When tetragonal Nb4Ir5Zn (P4/mmm) is calculated with HSE06, the electronic density of states near the Fermi level (within about 0.2 eV) is 0.640 states/eV per atom.
When monoclinic Mg4PdBi (C2/c) is calculated with PBEsol, the bulk modulus B_0 is 38 GPa.
We ran HSE06 on a neutral Li interstitial in Li2MgTiO4 (I-4m2) (40-atom cell) (remark: doubtful) and found that its net spin magnetization integrated over the cell is 0.500 Bohr magnetons and its largest on-site spin moment is 0.282 Bohr magnetons.
We ran PBEsol on the (101) surface of SrNi2Ge2 (I4/mmm) (11.5 Å film) and found that its E_vac − E_F is 4.41 eV.
We ran TM on monoclinic Sn2Si4C5Ge (P2) and found that its computed largest E_g near the Fermi energy is 0.393 eV and its computed occupied-unoccupied gap is 0.393 eV.
When cadmium at the bismuth position in monoclinic Sr2Bi2O5 (P21/c) (1 in 8) is calculated with HSE06 (remark: doubtful: a missing or small moment may come from starting with too little spin, or none), the ΔE_sub is 2.32 eV.
When tetragonal AlBSb2 (I-42d) is calculated with HSEsol, the electron band mass is 0.35 m_0.
We ran PBEsol+SOC on a (0001) film of Rh2Ni3 (about 10 Å thick ({111} on the underlying cubic axes), with Cu for the outermost Ni) and found that its net spin moment is 0.30 μB/atom.
We ran r2SCAN+SOC on cubic HfTiAl4 (F-43m) and found that its electronic density of states near the Fermi level (within about 0.4 eV) is 0.372 states/eV per atom.
We ran LDA on Na substituting for Hg in CuHg2GaSe4 (I-42m) (1 in 8) and found that its computed occupied-unoccupied gap is 0.000 eV.
We ran LAK on magnetite (Fe3O4) (Fd-3m) and found that its electronic density of states near the Fermi level (within about 0.4 eV) is 0.483 states/eV per atom, its electron spin polarization in an energy window around E_F is -100 % and its largest on-site spin moment is 4.056 Bohr magnetons. When it is measured, the ordered moment is 3.7 μB (powder, for Fe, 298 K, B (octahedral) site, room temperature uncertain).
When a neutral manganese-on-iron antisite defect in cubic MnZnFe4O8 (F-43m) (28-atom cell) is calculated with HSE06, the electronic density of states near the Fermi level (within about 0.4 eV) is 0.000 states/eV per atom, the net spin magnetization integrated over the cell is 21 Bohr magnetons and the largest on-site spin moment is 4.052 Bohr magnetons.
We ran HSE06 on indium at the lead position in monoclinic PbTi3O7 (P21/m) (1 in 4) (remark: doubtful: a hybrid seldom loses a moment, so this one has probably kept a false state from its start) and found that its computed largest E_g near the Fermi energy is 2.829 eV, its computed occupied-unoccupied gap is 0.000 eV, its net spin magnetization integrated over the cell is 0.001 Bohr magnetons and its largest on-site spin moment is 0.199 Bohr magnetons.
We ran r²SCAN on monoclinic Sr2AgB2S6 (C2/m) and found that its optical reflectance for 589 nm light is 10.12 %, its index of refraction at 589 nm is 1.866, its imaginary refractive index (589 nm) is 0.300, its index of refraction at 193 nm is 2.428 and its imaginary refractive index (193 nm) is 1.299.
When a cubic V4CuTe8(001) slab (F-43m) (16.1 Å film) is calculated with PET-OMat-S (machine-learned potential), the E_surf is 0.30 J/m2.
We ran B1WC on orthorhombic PtCuPS2 (Cmc21) (remark: doubtful) and found that its computed largest E_g near the Fermi energy is 0.843 eV and its computed occupied-unoccupied gap is 0.843 eV.
When rhombohedral Pt2Cu2Al (R-3m) is calculated with rev-vdW-DF2, the electronic density of states near the Fermi level (within about 0.4 eV) is 0.597 states/eV per atom.
We ran LDA on an orthorhombic Mg2Cd3Se2Te3(010) slab (Imm2) (8.9 Å film) and found that its E_vac − E_VBM is 5.70 eV.
When a neutral oxygen monovacancy (site 2 of 3) in monoclinic NiSe2O5 (C2/c) (32-atom cell, from the pure elements) is calculated with PBEsol (remark: doubtful: the cell isn't fully relaxed), the formation energy is 2.46 eV.
When Li substituting for Mg (next to 1 Ca and 11 Mg) in CaMg8 (I4/mmm) (1 in 24) is calculated with r²SCAN, the ΔE_sub is -0.02 eV.
When tetragonal Pt12CoNi2 (I4/m) is calculated with SevenNet-l3i5 (machine-learned potential), the bulk modulus B_0 is 262 GPa.
When TiPtS4 (P-3m1) is calculated with HSE06+D3(BJ), the computed largest E_g near the Fermi energy is 0.712 eV and the computed occupied-unoccupied gap is 0.712 eV.
We ran MACE-MPA-0+D3(BJ) (machine-learned potential) on monoclinic W4Se5Te3 (Cm) and found that its formation energy per atom is -0.40 eV/atom.
When monoclinic Cd2Zn3Hg3S2Te6 (C2) is calculated with PBEsol, the formation energy per atom is -0.33 eV/atom.